First-principles data

1. CdCl2-type nickel chloride in R-3m: r²SCAN+U+rVV10 electron density of states mass 18 m_e, effective density of conduction states at 300 K 2e+21 per cm³, distance to the next conduction band of its spin 0.11 eV, hole mass 2.5 m_e, hole density of states mass 5.4 m_e, effective density of valence states at 300 K 3.2e+20 per cm³
2. monoclinic Ca2AlTaO6 in C2/m: DFT (r2SCAN) nearest neighbours (Al–O) 1.90 Å, nearest neighbours (Ta–O) 1.98 Å, nearest neighbours (Ca–O) 2.34 Å
3. Tl3La2DyTe6 in C2/m: r²SCAN+rVV10 mean electron mass 0.83 m_e
4. CsN3S2O4 in P21/c: DFT (r2SCAN) gap slope with pressure -27.5 meV/GPa, theoretical gap slope with log volume 0.33 eV, theoretical least direct gap slope with log volume 0.17 eV, hydrostatic bulk modulus 12.2 GPa
5. tetragonal CaY4 in I4/m: DFT (r2SCAN) nearest neighbours (Y–Y) 3.48 Å, nearest neighbours (Ca–Y) 3.58 Å
6. monoclinic C12H8CdI2N2 in C2/c: r²SCAN+rVV10 shifted to the HSE06 gap refractive index at long wavelengths 1.97, electronic permittivity 3.90, refractive index at 589 nm 2.07, birefringence at long wavelengths 0.432, birefringence at 589 nm 0.517, Abbe number 13
7. monoclinic Pt2SbS6 in C2/m: r²SCAN+rVV10 permittivity at 633 nm (ε1) 17, permittivity at 633 nm (ε2) 5.0
8. orthorhombic ScGaAl in Pnma: DFT (r2SCAN) shear modulus 57.3 GPa, Young's modulus 142 GPa, Poisson ratio 0.24, density 4.36 g/cm³, hydrostatic bulk modulus 91.5 GPa, universal anisotropy index 0.29